DFT results

1. orthorhombic K3AuO2 (Ibam, no. 72), same cell size and shape as K3AgO2: PBEsol lowest optical phonon at the zone centre (negative if imaginary) 45.98 cm⁻¹
2. Sr2CAs2BrI (Cm): PBEsol lowest optical phonon at the zone centre (negative if imaginary) 30.32 cm⁻¹
3. tetragonal TaNbCuNi (P4mm, no. 99): PBEsol lowest optical phonon at the zone centre (negative if imaginary) 125.6 cm⁻¹
4. Ta4Au (Fmmm), -3% biaxial strain in the (010) plane: EAM (force field) (remark: doubtful: it relaxed to a cell whose proportions differ from the given one's by over 8%) lowest optical phonon at the zone centre (negative if imaginary) 21.28 cm⁻¹
5. monoclinic IrSnTe (P2_1/c, no. 14), (001)-plane biaxial strain: -1.5%: PET-OMat-S (machine-learned potential) lowest optical phonon at the zone centre (negative if imaginary) 65.79 cm⁻¹
6. tetragonal Cu2IrHg (P4/mmm, no. 123), same cell size and shape as Cu2IrZn: PET-OMAD-S (machine-learned potential) lowest optical phonon at the zone centre (negative if imaginary) 101.3 cm⁻¹
7. tetragonal yttrium dicarbide (I4/mmm, no. 139), ε = +2% along [110], all other strain components zero: HSE06 lowest optical phonon at the zone centre (negative if imaginary) 296.3 cm⁻¹
8. rhombohedral Mg2Pb2SnS5 (R3m, no. 160), under 4 GPa pressure: r2SCAN lowest optical phonon at the zone centre (negative if imaginary) 40.17 cm⁻¹